{"compound": "GaAs", "space_group": "F-43m", "system": "V_Ga at the As core of the Lomer edge dislocation, Burgers vector 1/2⟨110⟩, line along ⟨110⟩, glide plane (001), core structure: 5/7 ring, one defect per 16.0 Å of line", "method": "r2SCAN meta-GGA", "remark": "this method missed its lab check in Si; the clean dislocation would itself be charged; includes the potential of a charged line, which depends on the cell; the crystal between the cell's cores is strongly sheared", "Eb to the dislocation, attraction positive, EF − E_VBM = 47% of Eg, q = -1 at the core and -2 in the bulk [eV]": 1.76}
{"compound": "Si", "space_group": "Fd-3m", "system": "Ti interstitial at the vacancy-type Frank partial, Burgers vector 1/3⟨111⟩, line along ⟨110⟩, fault plane (111), core structure: 5/7 ring, with every atom fourfold, one defect per 15.4 Å of line", "method": "HSE06 on r2SCAN geometries", "remark": "the same calculation in r2SCAN missed its lab check", "defect–dislocation interaction energy, attraction counted as positive, Fermi energy 0.17 eV above the valence band edge [eV]": 0.63, "defect–dislocation interaction energy, attraction counted as positive, Fermi energy 0.92 eV above the valence band edge [eV]": 0.96}
{"compound": "SiC", "space_group": "F-43m", "system": "Ga_Si at the perfect screw dislocation, Burgers vector 1/2⟨110⟩, line along ⟨110⟩, core structure: glide set, reconstructed with a double period, one defect per 12.3 Å of line", "method": "r2SCAN meta-GGA", "remark": "this method missed its lab check in Si", "dislocation binding energy of the defect with charge -1, positive if attractive [eV]": 0.57, "dislocation binding energy of the defect with charge 0, positive if attractive [eV]": 1.14}
{"compound": "Ge", "space_group": "Fd-3m", "system": "interstitial hydrogen atom at a 90° Shockley partial dislocation, Burgers vector 1/6⟨112⟩, line along ⟨110⟩, glide plane (111), core structure: glide set, with the single-period reconstruction, one defect per 16.1 Å of line", "method": "HSE06 on r2SCAN geometries", "remark": "the same calculation in r2SCAN missed its lab check in Si; the clean core has a lower form, which was corrected for; an electronic state is unsure", "defect–dislocation interaction energy, attraction counted as positive, Fermi energy 0.04 eV above the valence band edge [eV]": 0.48, "defect–dislocation interaction energy, attraction counted as positive, Fermi energy 0.61 eV above the valence band edge [eV]": 1.16}
{"compound": "InP", "space_group": "F-43m", "system": "F_i at the 30° In-core Shockley partial, Burgers vector 1/6⟨112⟩, line along ⟨110⟩, glide plane (111), core structure: glide set, with its core atoms paired along the line, one defect per 16.7 Å of line", "method": "r2SCAN meta-GGA", "remark": "this method missed its lab check in Si; includes the potential of a charged line, which depends on the cell", "defect–dislocation interaction energy, attraction counted as positive, Fermi energy 0.56 eV above the valence band edge [eV]": 1.61, "defect–dislocation interaction energy, attraction counted as positive, Fermi energy 1.01 eV above the valence band edge [eV]": 0.71}